With PBEsol ΔSCF on r2SCAN geometries, we obtain for a germanium substitutional on yttrium paired with interstitial oxygen (Ge$_{Y}$–O$_{i}$) in cubic Y$_2$O$_3$ (Ia-3) (charge +1, on the Y site with 6 O at 2.25 to 2.33 Å, atom: Y with 7 O at 2.18 to 2.69 Å, 2.7 Å from the defect) (remark: such values missed their lab check, which had only other elements) an Y 3d binding energy shift with respect to the corresponding site in the pristine bulk of 0.26 eV and an Y 3d XPS chemical shift vs. the mean of all yttrium sites in the defect-free crystal of 0.24 eV.